DFT results

r2SCAN ΔSCF on r2SCAN+rVV10 geometries predicts that a surface Mg atom (bonded to 5 O, and to F of the adsorbate; 0.1 Å above the adsorbate-free surface's top heavy atom; one of 4 alike) beside intact adsorbed MoF6 on pristine MgO(100) (coverage 0.71 per nm²) (remark: its lab check passed, but had no case like this; a bond of the surface opens) has a Mg 2p3/2 BE shift from the substrate signal of 0.75 eV, a Mg 2p3/2 CLS in the initial-state approximation, relative to the substrate peak of 0.55 eV and a screening component of the substrate-referenced magnesium 2p3/2 binding-energy shift of 0.20 eV.